Calculated properties

With DFT (PBEsol), we obtain for C14 Laves phase ScRe2 a DOS near EF (about ±0.4 eV) of 0.709 states/eV per atom. Calculations on the point defect V_S⁰ (site 1 of 3) in monoclinic MgHf4S8 (space group C2/m, no. 12) (26-atom cell) with r2SCAN meta-GGA yield a DOS near EF (about ±0.4 eV) of 0.377 states/eV per atom. With r2SCAN-L, we obtain for InGa2Sb3 (space group C2221) a DOS near EF (about ±0.4 eV) of 0.433 states/eV per atom. Calculations on tetragonal Cr2FePt9 (space group P4/mmm, no. 123) with DFT (PBEsol) yield a DOS near EF (about ±0.4 eV) of 1.113 states/eV per atom, a spin polarization near the Fermi level of 26.69 % and a maximum local spin moment of 3.335 μ_B. Calculations on Cu2GeTe3 (space group Imm2) with DFT-LDA yield a DOS near EF (about ±0.4 eV) of 0.269 states/eV per atom. Calculations on the point defect V_Ge⁰ in tetragonal germanium monophosphide (32-atom cell) with DFT (PBEsol) yield a DOS near EF (about ±0.4 eV) of 0.271 states/eV per atom. Calculations on the point defect N_O (next to 1 Ru) in layered perovskite SRO214 (1 in 20) with DFT (PBEsol) yield a DOS near EF (about ±0.4 eV) of 0.520 states/eV per atom. Calculations on cubic AuNi5Se8 (space group F-43m, no. 216) with HSE12s yield a DOS near EF (about ±0.4 eV) of 0.463 states/eV per atom. With r2SCAN meta-GGA, we obtain for orthorhombic Sr2PbGe2 (space group Cmmm, no. 65) a DOS near EF (about ±0.4 eV) of 0.352 states/eV per atom. With BEEF-vdW, we obtain for the point defect Zr_Sc in tetragonal ScNb2Al (space group P4/mmm, no. 123) (1 in 8) a DOS near EF (about ±0.4 eV) of 0.905 states/eV per atom. With r2SCAN+SOC, we obtain for a neutral Ga vacancy (14-fold site) in ScRh4Ga3 (space group R-3m) (32-atom cell) a DOS near EF (about ±0.4 eV) of 0.226 states/eV per atom. With r2SCAN+SOC, we obtain for orthorhombic ScHfPt4Si2 (space group Amm2, no. 38) a DOS near EF (about ±0.4 eV) of 0.303 states/eV per atom. With HSE06 hybrid DFT, we obtain for Nb4InGaB2 (space group P-6m2) a DOS near EF (about ±0.4 eV) of 0.242 states/eV per atom. Calculations on the point defect Sc_Ti in rock-salt titanium(III) nitride (space group Fm-3m, no. 225) (3.7% Sc) with LAK yield a DOS near EF (about ±0.4 eV) of 0.397 states/eV per atom. With HSE06 hybrid DFT, we obtain for the point defect Co_Si (site 4 of 10) in trigonal SnGe2Si5 (space group P3m1, no. 156) (1 in 30) a DOS near EF (about ±0.4 eV) of 0.102 states/eV per atom. With rev-vdW-DF2, we obtain for tetragonal Sr2PtCu3As4 (space group P-4m2, no. 115) a DOS near EF (about ±0.4 eV) of 0.395 states/eV per atom. Calculations on tetragonal Sr2IrAuC (space group P4/mmm, no. 123) with HSE12s yield a DOS near EF (about ±0.4 eV) of 0.304 states/eV per atom. With rVV10, we obtain for the point defect V_W⁰ (site 2 of 2) in trigonal TaNbW2S8 (space group P3m1, no. 156) (36-atom cell) a DOS near EF (about ±0.4 eV) of 0.411 states/eV per atom. Calculations on the point defect Ag_Pd in hexagonal Zr2PtPdAl2 (space group P-6m2, no. 187) (1 in 6) with r2SCAN+SOC (remark: doubtful: the cells may differ in a second way, such as a distortion that only some of them made, so their differences needn't come from the stated change) yield a DOS near EF (about ±0.4 eV) of 0.645 states/eV per atom. With DFT (PBEsol), we obtain for the point defect H_i⁰ in trigonal W3CrCN3 (space group P3m1, no. 156) (32-atom cell) a DOS near EF (about ±0.4 eV) of 0.517 states/eV per atom. Calculations on orthorhombic TiRhAs (space group Pnma, no. 62) with HSE06 hybrid DFT (remark: doubtful: the average over energy may be far from the value at the Fermi level itself, and can even change the other way) yield a DOS near EF (about ±0.4 eV) of 0.225 states/eV per atom. Calculations on a neutral Ir-on-Cr antisite (site 2 of 2) in CrIr2 (space group P-62m) (27-atom cell) with r2SCAN+rVV10 yield a DOS near EF (about ±0.4 eV) of 0.882 states/eV per atom. Calculations on the point defect Sr_U in tetragonal UIr2Si2 (space group I4/mmm, no. 139) (1 in 6) with r2SCAN meta-GGA yield a DOS near EF (about ±0.4 eV) of 0.393 states/eV per atom, a spin polarization near the Fermi level of 0.82 %, a total magnetic moment per cell of 2.485 μ_B and a maximum local spin moment of 2.335 μ_B. Calculations on orthorhombic Fe3Co4NiB4 (space group Cmm2, no. 35) with DFT-LDA yield a DOS near EF (about ±0.4 eV) of 0.825 states/eV per atom, a spin polarization near the Fermi level of -42.66 % and a maximum local spin moment of 2.193 μ_B.